First-principles data

orthorhombic CaMgPtSn in Amm2 / DFT (r2SCAN) / shear modulus 35.1 GPa / elastic modulus (E) 89.6 GPa / Poisson coefficient 0.28 / calculated density 7.02 g/cc / K 66.4 GPa / universal anisotropy 0.56